Simulation summary

Compound & System & Theory & Remark & Result \\
\hline
near-interface Si dangling bond with three C back-bonds at SiO$_2$ on both polar faces of 4H-SiC, in model 3 & 0.6 Å into the 4H-SiC from interface 1, the Si face, (0001), of 4H-SiC against SiO2, total charge 0, reaction: Si• + H2 → Si-H + H & HSE06 & one path at one site in one model; the released atom ends up bonded, not free; the reactants have a lower arrangement; this method missed its lab check & activation energy of the forward reaction 0.42 eV; energy change of the reaction (products minus reactants) -1.79 eV \\
SiO2 on Si(001) & Si dangling bond (backed by three Si, a model of the Pb1 centre) near the interface, 0.6 Å into the Si from interface 2, total charge 0, reaction: Si-H → bare Si + H in a nearby bond & RPBE & one path at one site in one model; the same calculation in HSE06 missed its lab check & activation energy of the forward reaction 2.42 eV; barrier height for the reverse reaction 0.59 eV; energy change of the reaction (products minus reactants) 1.83 eV \\
Si dangling bond (two O neighbors and one Si neighbor) near the interface between SiO$_2$ and Si$_{0.75}$Ge$_{0.25}$(110) pseudomorphically strained to Si & 1.4 Å into the amorphous SiO2 from interface 1, total charge 0, reaction: Si-H + HF → Si-F + H2 & r2SCAN & one path at one site in one model; not checked against measurements & activation energy of the forward reaction 1.45 eV \\